Calculations on ScAlCO (#166) with r2SCAN+rVV10 yield a density of 3.59 g/cm³, an energy above competing phases of 15 meV/atom and a cohesive energy of 6.58 eV/atom. Calculations on EuGa2H2 (#164) with r²SCAN yield a density of 6.65 g/cm³, an energy above competing phases of -68 meV/atom, a cohesive energy of 3.03 eV/atom and a states at Fermi level of 0.12 per eV per atom. Calculations on AcIr3B2 (#191) with r²SCAN yield a density of 15.87 g/cm³, an energy above competing phases of 79 meV/atom, a cohesive energy of 6.79 eV/atom and a states at Fermi level of 0.38 per eV per atom. With r²SCAN, we obtain for europium hydride chloride (#129) a density of 5.61 g/cm³, an energy above competing phases of -43 meV/atom and a cohesive energy of 3.71 eV/atom.